crystal; system; theory; remark; result
CH3OH(ad) → CH2OH(ad) + H(ad) on EtCp/Ru(0001) (EtCp precoverage 1.3 × 10¹⁴ cm⁻²); surface cell area 1.59 nm²; r2SCAN+rVV10//rev-vdW-DF2; "the same calculation in rev-vdW-DF2 missed its lab check on clean surfaces' barriers; any barrier to entering the layer is left out"; energy of the transition state relative to the gas-phase reactant -0.07 eV
CH3OH* → CH2OH* + H* on Mo(110) precovered with 6.2 Br/nm²; surface cell area 1.12 nm²; RPBE//rev-vdW-DF2; any barrier to entering the layer is left out; energy of the transition state relative to the gas-phase reactant 1.21 eV
scission of surface-bound RhCl(CO)2 into surface-bound RhCl(CO) and CO on Rh(111) predosed with Si to 9.9 atoms/nm²; surface cell area 1.01 nm²; RPBE//rev-vdW-DF2; -; "energy of the transition state relative to the gas-phase reactant -1.60 eV; energy of the transition state less that on the clean surface, both relative to the gas 0.06 eV"